1. Mg3ZrRh4 (P4/mmm): r2SCAN meta-GGA resistivity ρ at 300 K 6.4 μΩ·cm
2. Ti2ZrZn (P4mm): DFT (PBEsol) resistivity ρ at 300 K 53.6 μΩ·cm
3. CuTi6Te2 (P-62m): r2SCAN meta-GGA (remark: doubtful) resistivity ρ at 300 K 56.2 μΩ·cm
4. GaZnScSi (Pmmm): DFT (PBEsol) resistivity ρ at 300 K 13.1 μΩ·cm
5. Al2Ti (P2/m): r2SCAN meta-GGA resistivity ρ at 300 K 19.1 μΩ·cm
6. YCaSb (P4/nmm): r2SCAN meta-GGA (remark: doubtful) resistivity ρ at 300 K 77.6 μΩ·cm
7. ZnLa2Ge (Fm-3m): DFT (PBEsol) resistivity ρ at 300 K 48.5 μΩ·cm
8. ZrNb2Si2 (P4/mbm): r2SCAN meta-GGA resistivity ρ at 300 K 26.3 μΩ·cm
9. cobalt disilicide (CoSi2) (Cmce): r2SCAN meta-GGA resistivity ρ at 300 K 8.6 μΩ·cm [lab value: CoSi2 (Fm-3m): resistivity = 24 μΩ cm]
10. ordered Hf0.5Ti1.5GaN (P3m1): DFT (PBEsol) resistivity ρ at 300 K 26.2 μΩ·cm
11. CuAl5 (Pmmm), on the lattice of AgAl5: DFT (PBEsol) resistivity ρ at 300 K 6.5 μΩ·cm
12. W4Mo3 (R-3m): r2SCAN meta-GGA resistivity ρ at 300 K 5.9 μΩ·cm
13. TaTi2CN2 (Imm2): DFT (PBEsol) resistivity ρ at 300 K 15.9 μΩ·cm
14. TiSi4TaC6 (P3m1), under biaxial strain of -1.2% in the (10-10) plane: r2SCAN meta-GGA (remark: doubtful) resistivity ρ at 300 K 186.8 μΩ·cm
15. Ni2W (Cmcm): DFT (PBEsol) resistivity ρ at 300 K 17.3 μΩ·cm
16. SnZnTi2 (P4/mmm): DFT (PBEsol) resistivity ρ at 300 K 40.7 μΩ·cm